B4S7Sr [Pmn2_1, orthorhombic], S-site As (site 4 of 4), 7.14% As doping by GGA-PBE -> net spin moment of the cell 1 μB, largest spin moment on one atom 0.288 μB
Na3As-type Li3P, P-site Si, +2% (0001) epitaxial strain, dopant fraction 1/18 by GGA-PBEsol (remark: doubtful: the moment doesn't fit the electron count, so bands are partly filled on this k-mesh) -> net spin moment of the cell 0.540 μB, largest spin moment on one atom 0.099 μB
Mg2SnGeO6 [R3], Bi substituting for Ge, 1 in 4 by GGA-PBE -> net spin moment of the cell 0.998 μB, largest spin moment on one atom 0.167 μB
AlAs2In2Sb [P3m1, trigonal], neutral Sb vacancy defect, cell size N_atoms = 24 by GGA-PBEsol (remark: doubtful: the moment doesn't fit the electron count, so bands are partly filled on this k-mesh) -> net spin moment of the cell 0.656 μB, largest spin moment on one atom 0.063 μB